First-principles data

crystal	case	functional	remark	result
single gas-phase pair of neutral Cu and Tc atoms	lowest electronic state found, classical scattering by the repulsive part of the potential, Tc striking Cu at rest, by laboratory energy	scalar-relativistic r2SCAN	not checked against measurements	nuclear stopping cross section (at 254 eV) 472 eV Å²; nuclear stopping cross section (at 762 eV) 896 eV Å²; nuclear stopping cross section (at 2541 eV) 1680 eV Å²; nuclear stopping cross section (at 7622 eV) 2750 eV Å²
an isolated pair of neutral Cl and Pt atoms	lowest electronic state found, classical scattering by the repulsive part of the potential, Cl striking Pt at rest, by laboratory energy	scalar-relativistic r2SCAN	not checked against measurements	nuclear stopping cross section (at 118 eV) 124 eV Å²; nuclear stopping cross section (at 355 eV) 240 eV Å²; nuclear stopping cross section (at 1182 eV) 441 eV Å²; nuclear stopping cross section (at 3545 eV) 680 eV Å²